DFT results

Compound & Functional & Remark & Nearest-neighbour distance to Mo at the foot of the step [Å] & q$_{Bader}$ at the step foot [e] & Absolute Hirshfeld spin magnetic moment at the base of the step [μ_B] \\
\hline
isolated Co adatom at a close-packed step edge of Mo(110) & r2SCAN+rVV10 & functionals disagree on its spin; the slab's magnetism may be an artefact & 2.41 & -0.25 & 1.99 \\